Simulation summary

With DFT (r2SCAN), we obtain for a substitutional Cu impurity at the Ir site (Cu_Ir) in Mg5IrPd4 in P4/mmm (substituted fraction x = 1/4) a DOS within ~0.4 eV of EF of 0.279 states/eV per atom.

With DFT (r2SCAN), we obtain for a substitutional Ce impurity at the Ti site (Ce_Ti) in Ti3Sn in Pm-3m (substituted fraction x = 1/24) a DOS within ~0.4 eV of EF of 1.329 states/eV per atom.

With hybrid DFT (HSE06), we obtain for Ca3Pd9B2Sn in P-3m1 a DOS within ~0.4 eV of EF of 0.262 states/eV per atom.

With hybrid DFT (HSE06), we obtain for Ta13Mo3 in Amm2 a DOS within ~0.4 eV of EF of 0.926 states/eV per atom.

With r2SCAN+SOC, we obtain for a neutral missing La atom (v_La) in LaPtCu4 in F-43m (supercell of 24 atoms) a DOS within ~0.4 eV of EF of 0.397 states/eV per atom.

With DFT (PBEsol), we obtain for tI32-BaGe3 a DOS within ~0.4 eV of EF of 0.412 states/eV per atom, an arithmetic mean of the Voigt and Reuss shear moduli of 38.75 GPa, a Young's modulus (Voigt–Reuss–Hill average) of 93.25 GPa, an elastic constant C11 of 100.7 GPa, an elastic constant C12 of 23.01 GPa and an elastic constant C13 of 28.81 GPa.

Calculations on ZrTa4C3 in P6_3/mmc with WC yield a DOS within ~0.4 eV of EF of 0.497 states/eV per atom.

With SG4, we obtain for a substitutional Li impurity at the Mo site (Li_Mo) (12-fold site) in Mo3B2 in P4/mbm (substituted fraction x = 1/18) a DOS within ~0.4 eV of EF of 0.469 states/eV per atom.

Calculations on BaSrGa2Al2 in P4mm with MGGAC yield a DOS within ~0.4 eV of EF of 0.211 states/eV per atom.

With rVV10, we obtain for a substitutional vanadium impurity at the Hf site in hafnium triselenide (HfSe3) in P2_1/m (substituted fraction x = 1/8) a DOS within ~0.4 eV of EF of 0.197 states/eV per atom, an electron spin polarization in an energy window around EF of 17.45 %, a total spin moment ms of the cell of 0.578 μB and a maximum local spin moment of 0.757 μB.

Calculations on a substitutional Tl impurity at the Al site (Tl_Al) in SrNiAl2 in Cmcm (substituted fraction x = 1/16) with hybrid DFT (HSE06) yield a DOS within ~0.4 eV of EF of 0.388 states/eV per atom.

Calculations on a neutral missing Zn atom (v_Zn) in HfZrMoZn in P4mm (supercell of 32 atoms) with DFT (r2SCAN) yield a DOS within ~0.4 eV of EF of 0.823 states/eV per atom.

Calculations on a neutral missing Nb atom (v_Nb) (next to 4 C) in Nb3AlC2N2 in P3m1 (supercell of 32 atoms) with vdW-DF-cx yield a DOS within ~0.4 eV of EF of 0.423 states/eV per atom.

With r2SCAN+SOC, we obtain for Hf6Al2N in Fm-3m a DOS within ~0.4 eV of EF of 0.747 states/eV per atom.

With DFT (r2SCAN), we obtain for a neutral missing Al atom (v_Al) (site 3 of 4) in Al4N3P in P3m1 (supercell of 32 atoms) a DOS within ~0.4 eV of EF of 0.196 states/eV per atom.

Calculations on NiCu4Ag2Zn in P4/mmm with mBEEF yield a DOS within ~0.4 eV of EF of 0.354 states/eV per atom.